[HSEsol] Ti2Ni3 (space group C2/m), on the lattice of Ti2Au3: calculated E_gap = 0.0 eV
[hybrid DFT (HSE06)] RhNi3Zn4 (space group P4/mmm, #123): calculated E_gap = 0.0 eV